| formula | space group | case | theory | remark | E_surf [J m⁻²] |
|---|---|---|---|---|---|
| (001) Ir2Rh surface | I4/mmm, no. 139 | film thickness 11.4 Å | MS0 | doubtful: it includes the strain energy of another functional's geometry | 3.5 |
| (100) NbMoO4 surface | I-4m2, no. 119 | film thickness 4.0 Å | HSE12s+SOC | doubtful: it includes the strain energy of another functional's geometry | 0.9 |
| (10-11) Ti2SnO6 surface | P-31m, no. 162 | film thickness 12.4 Å | rigid-ion Morse (force field) | doubtful: the cell isn't fully relaxed | 1.6 |
| Ru2CoCu | P-6m2 | (11-20) surface, 7.8 Å film | r²SCAN | - | 2.4 |
| (110) ordered RuGe0.5Si0.5 surface | Fm-3m, no. 225 | film thickness 6.3 Å | PBEsol | - | 1.7 |
| Nb5C2 | C2/c | (001) surface, 13.6 Å film | PBEsol | - | 2.7 |
| Ba2Ir2BGe2 | C2/m | (010) surface, 6.4 Å film | PET-OMAD-S (machine-learned potential) | - | 1.1 |
| (10-10) ScNb2B6 surface | P6/mmm, no. 191 | film thickness 9.3 Å | LDA | doubtful: it includes the strain energy of another functional's geometry | 4.2 |
| Ba2HfOS3 | Immm | (010) surface, 12.4 Å film | r²SCAN | - | 0.7 |
| (100) Co2Pd2Ni5 surface | C2/m, no. 12 | film thickness 5.1 Å | MACE-MPA-0 (machine-learned potential) | - | 2.5 |
| AgVF6 | C2/m | (100) surface, 7.8 Å film | r²SCAN | doubtful: it includes the strain energy of another functional's geometry | 0.1 |
| Ti2VSi2Ge | Cmmm | (010) surface, 10.7 Å film | r²SCAN+rVV10 | - | 1.3 |
| Ga2BN3 | Imm2 | (100) surface, 7.4 Å film | vdW-DF2 | doubtful: it includes the strain energy of another functional's geometry | 1.4 |
| V6W5Mo | Immm | (001) surface, 19.3 Å film | r²SCAN+SOC | doubtful: it includes the strain energy of another functional's geometry | 3.1 |
| Ba4CaTe5 | R-3m | (11-20) surface, 4.8 Å film | PET-OMat-S (machine-learned potential) | - | 0.4 |
| BaSnO3 | R-3 | (11-20) surface, 11.4 Å film | r²SCAN | - | 0.7 |
| (010) double perovskite Sr2LuBiO6 surface | - | film thickness 5.9 Å | optB88-vdW | doubtful: it includes the strain energy of another functional's geometry | 1.4 |
| (100) Ti2Ni2Sn surface | P42/mnm, no. 136 | film thickness 10.1 Å | PBEsol | - | 2.1 |
| La3Ni | Pnma | (100) surface, 10.5 Å film | AM05 | doubtful: it includes the strain energy of another functional's geometry | 1.1 |
| (10-10) LiZrSe2 surface | P-3m1, no. 164 | film thickness 9.6 Å | r²SCAN | - | 0.6 |
| (010) CrPd2Au6 surface | C2/m, no. 12 | film thickness 6.0 Å | WC | not the ground state; doubtful: it includes the strain energy of another functional's geometry | 1.7 |
| (001) Ti2TaW2Mo4 surface | C2/m, no. 12 | film thickness 6.7 Å | r²SCAN | - | 2.8 |
| (100) CsAlH2 surface | Cmcm, no. 63 | film thickness 8.9 Å | r²SCAN+SOC | doubtful: it includes the strain energy of another functional's geometry | 0.4 |
| Y4CoAg | C2/c | (100) surface, 12.2 Å film | PBEsol | - | 1.2 |
| (100) Pb2CdSSe2 surface | I4mm, no. 107 | film thickness 8.4 Å | PBEsol | - | 0.3 |
| (010) FeRhS4 surface | P21/c, no. 14 | film thickness 8.2 Å | PET-OMat-S (machine-learned potential) | - | 0.5 |
| (11-20) AgAlSe2 surface | P3m1, no. 156 | film thickness 7.4 Å | r²SCAN | - | 0.0 |
| (110) Nb2Rh2InSb surface | I-42d, no. 122 | film thickness 8.7 Å | rVV10 | doubtful: it includes the strain energy of another functional's geometry | 1.9 |
| (110) ScHfIrPd surface | F-43m, no. 216 | film thickness 6.9 Å | vdW-DF-C09 | doubtful: it includes the strain energy of another functional's geometry | 1.9 |
| RuN2 | Pnnm | (001) surface, 4.0 Å film | WC | - | 2.0 |
| (100) K3H2F surface | Immm, no. 71 | film thickness 5.8 Å | r²SCAN+rVV10 | - | 0.4 |
| (100) RbGdTe4 surface | P4/nbm, no. 125 | film thickness 10.1 Å | r²SCAN | doubtful: it includes the strain energy of another functional's geometry | 0.4 |